Simulation summary

When MgCr2SnO6 [R3, rhombohedral] is calculated with MACE-MPA-0 (machine-learned potential), the bulk modulus is 183 GPa.

When hcp aluminum [P63/mmc, hexagonal] is calculated with HSE06, the density of states within about 0.2 eV of the Fermi level is 0.361 states/eV per atom and the mean Fermi velocity is 16.51 10⁵ m/s.

When Ti6PdPt [Pm-3] (+0.75% biaxial strain in the (110) plane) is calculated with HSE06, the theoretical band gap is 0.00 eV.

When Re2As3P5 [P1, triclinic] is calculated with GAM, the volume is 16.9 Å³ per atom.

We ran PBEsol on Ba2GaAl [R3m, rhombohedral] (remark: doubtful) and found that its Drude plasma energy (in the basal plane) is 1.612 eV.

We ran OFR2 on InSnBi [F-43m, cubic] and found that its volume is 31.3 Å³ per atom.

We ran SOGGA on CdHg3Te4 [I-42m, tetragonal] and found that its energy of formation is -0.17 eV per atom.

When LaGe5 [Immm, orthorhombic] (+0.75% isotropic strain within the (100) plane) is calculated with PBEsol, the lowest optical phonon at the zone centre (negative if imaginary) is 79.30 cm⁻¹.